Within r2SCAN, Y2Co2Sn (C2/c) is found to have a states at the Fermi level per eV per atom of its element (Y 4d) of 0.35, a states at the Fermi level per eV per atom of its element (Co 3d) of 0.53, a states at the Fermi level per eV per atom of its element (Sn 5s) of 0.019 and a states at the Fermi level per eV per atom of its element (Sn 5p) of 0.22.
Sc3InSe (P2_1/m) was studied in r2SCAN, where its states at the Fermi level per eV per atom of its element (Sc 3d) equals 0.81, its states at the Fermi level per eV per atom of its element (In 5s) equals 0.017, its states at the Fermi level per eV per atom of its element (In 5p) equals 0.26 and its states at the Fermi level per eV per atom of its element (Se 4p) equals 0.036.
Within r²SCAN+rVV10, La4BBr5 (C2/m) is found to have a states at the Fermi level per eV per atom of its element (La 5d) of 1.04, a states at the Fermi level per eV per atom of its element (La 4f) of 0.078, a states at the Fermi level per eV per atom of its element (B 2p) of 0.14 and a states at the Fermi level per eV per atom of its element (Br 4p) of 0.044.
Within r2SCAN, Sc2GaAs (Cmcm) is found to have a states at the Fermi level per eV per atom of its element (Sc 3d) of 0.68, a states at the Fermi level per eV per atom of its element (Ga 4s) of 0.013, a states at the Fermi level per eV per atom of its element (Ga 4p) of 0.23, a states at the Fermi level per eV per atom of its element (As 4s) of 0.001 and a states at the Fermi level per eV per atom of its element (As 4p) of 0.045.
Ta2CrRu5B2 (P4/mbm) was studied in r2SCAN, where its states at the Fermi level per eV per atom of its element (Ta 5d) equals 0.32, its states at the Fermi level per eV per atom of its element (Cr 3d) equals 1.10, its states at the Fermi level per eV per atom of its element (Ru 4d) equals 0.29 and its states at the Fermi level per eV per atom of its element (B 2p) equals 0.066.
Within r2SCAN, Sr2AuZnSn2 (P-6m2) is found to have a states at the Fermi level per eV per atom of its element (Sr 4d) of 0.40, a states at the Fermi level per eV per atom of its element (Au 5d) of 0.19, a states at the Fermi level per eV per atom of its element (Zn 3d) of 0.010, a states at the Fermi level per eV per atom of its element (Sn 5s) of 0.013 and a states at the Fermi level per eV per atom of its element (Sn 5p) of 0.90.
Sr2Rh6P5 (I4/mmm) was studied in r2SCAN, where its states at the Fermi level per eV per atom of its element (Sr 4d) equals 0.29, its states at the Fermi level per eV per atom of its element (Rh 4d) equals 0.42 and its states at the Fermi level per eV per atom of its element (P 3p) equals 0.29.
Within r2SCAN, MnFeNiSn (F-43m) is found to have a states at the Fermi level per eV per atom of its element (Mn 3d) of 0.36, a states at the Fermi level per eV per atom of its element (Fe 3d) of 0.74, a states at the Fermi level per eV per atom of its element (Ni 3d) of 0.24, a states at the Fermi level per eV per atom of its element (Sn 5s) of 0.025 and a states at the Fermi level per eV per atom of its element (Sn 5p) of 0.20.
Within r2SCAN, BaAg2In (P6_3/mmc) is found to have a states at the Fermi level per eV per atom of its element (Ba 5d) of 0.64, a states at the Fermi level per eV per atom of its element (Ag 4d) of 0.067, a states at the Fermi level per eV per atom of its element (In 5s) of 0.044 and a states at the Fermi level per eV per atom of its element (In 5p) of 1.14.
Within r2SCAN, YbSnF6 (R-3) is found to have a states at the Fermi level per eV per atom of its element (Yb 5d) of 0.029, a states at the Fermi level per eV per atom of its element (Yb 4f) of 3.15, a states at the Fermi level per eV per atom of its element (Sn 5s) of 0.26, a states at the Fermi level per eV per atom of its element (Sn 5p) of 0.005 and a states at the Fermi level per eV per atom of its element (F 2p) of 0.024.
Within r2SCAN, YSc2Zr (Amm2) is found to have a states at the Fermi level per eV per atom of its element (Y 4d) of 1.09, a states at the Fermi level per eV per atom of its element (Sc 3d) of 1.11 and a states at the Fermi level per eV per atom of its element (Zr 4d) of 1.22.
Sc2CoGe2 (C2/m) was studied in r2SCAN, where its states at the Fermi level per eV per atom of its element (Sc 3d) equals 0.83, its states at the Fermi level per eV per atom of its element (Co 3d) equals 0.65, its states at the Fermi level per eV per atom of its element (Ge 4s) equals 0.013 and its states at the Fermi level per eV per atom of its element (Ge 4p) equals 0.16.
Within r2SCAN, LaRh5Sn2 (Immm) is found to have a states at the Fermi level per eV per atom of its element (La 5d) of 0.31, a states at the Fermi level per eV per atom of its element (La 4f) of 0.074, a states at the Fermi level per eV per atom of its element (Rh 4d) of 0.80, a states at the Fermi level per eV per atom of its element (Sn 5s) of 0.057 and a states at the Fermi level per eV per atom of its element (Sn 5p) of 0.25.
Nb3V8Sb (P3m1) was studied in r2SCAN, where its states at the Fermi level per eV per atom of its element (Nb 4d) equals 0.66, its states at the Fermi level per eV per atom of its element (V 3d) equals 1.08, its states at the Fermi level per eV per atom of its element (Sb 5s) equals 0.037 and its states at the Fermi level per eV per atom of its element (Sb 5p) equals 0.14.
Within r²SCAN+U+rVV10, Fr2VI6 (R-3m) is found to have a states at the Fermi level per eV per atom of its element (V 3d) of 1.19 and a states at the Fermi level per eV per atom of its element (I 5p) of 1.57.
GdMgGa (P-62m) was studied in r2SCAN, where its states at the Fermi level per eV per atom of its element (Gd 5d) equals 0.20, its states at the Fermi level per eV per atom of its element (Gd 4f) equals 0.010, its states at the Fermi level per eV per atom of its element (Ga 4s) equals 0.002 and its states at the Fermi level per eV per atom of its element (Ga 4p) equals 0.10.
Within r2SCAN, La2Pt8Ge (Amm2) is found to have a states at the Fermi level per eV per atom of its element (La 5d) of 0.30, a states at the Fermi level per eV per atom of its element (La 4f) of 0.046, a states at the Fermi level per eV per atom of its element (Pt 5d) of 0.36, a states at the Fermi level per eV per atom of its element (Ge 4s) of 0.044 and a states at the Fermi level per eV per atom of its element (Ge 4p) of 0.29.
VNi6 (R-3m) was studied in r2SCAN, where its states at the Fermi level per eV per atom of its element (V 3d) equals 1.12 and its states at the Fermi level per eV per atom of its element (Ni 3d) equals 0.77.
Ti4InC2Se (P-6m2) was studied in r2SCAN, where its states at the Fermi level per eV per atom of its element (Ti 3d) equals 0.45, its states at the Fermi level per eV per atom of its element (In 5s) equals 0.027, its states at the Fermi level per eV per atom of its element (In 5p) equals 0.12, its states at the Fermi level per eV per atom of its element (C 2p) equals 0.020 and its states at the Fermi level per eV per atom of its element (Se 4p) equals 0.028.
Within r2SCAN, La2GaAl (P2_1/m) is found to have a states at the Fermi level per eV per atom of its element (La 5d) of 0.80, a states at the Fermi level per eV per atom of its element (La 4f) of 0.058, a states at the Fermi level per eV per atom of its element (Ga 4s) of 0.014, a states at the Fermi level per eV per atom of its element (Ga 4p) of 0.39 and a states at the Fermi level per eV per atom of its element (Al 3p) of 0.38.
Within r2SCAN, Sc2Pt5Al (Pbam) is found to have a states at the Fermi level per eV per atom of its element (Sc 3d) of 0.41, a states at the Fermi level per eV per atom of its element (Pt 5d) of 0.37 and a states at the Fermi level per eV per atom of its element (Al 3p) of 0.31.
Within r2SCAN, Sc6Mg2CN (Fm-3m) is found to have a states at the Fermi level per eV per atom of its element (Sc 3d) of 0.74, a states at the Fermi level per eV per atom of its element (C 2p) of 0.037 and a states at the Fermi level per eV per atom of its element (N 2p) of 0.019.
LaPtZnAl2 (P4/nmm) was studied in r2SCAN, where its states at the Fermi level per eV per atom of its element (La 5d) equals 0.89, its states at the Fermi level per eV per atom of its element (La 4f) equals 0.095, its states at the Fermi level per eV per atom of its element (Pt 5d) equals 0.26, its states at the Fermi level per eV per atom of its element (Zn 3d) equals 0.010 and its states at the Fermi level per eV per atom of its element (Al 3p) equals 0.51.
La12Co5In (Immm) was studied in r2SCAN, where its states at the Fermi level per eV per atom of its element (La 5d) equals 0.58, its states at the Fermi level per eV per atom of its element (La 4f) equals 0.062, its states at the Fermi level per eV per atom of its element (Co 3d) equals 0.37, its states at the Fermi level per eV per atom of its element (In 5s) equals 0.033 and its states at the Fermi level per eV per atom of its element (In 5p) equals 0.38.